Within SevenNet-0 (machine-learned potential), ZnMn$_{3}$Te$_{4}$ [#160] (remark: not the ground state) is found to have a B$_{0}$ of 39 GPa.